First-principles data

## orthorhombic MgCd$_{2}$ZnO$_{4}$ (magnesium cadmium zinc oxide) (Imma, #74)
HSE results
atomic volume: 11.3 Å³ per atom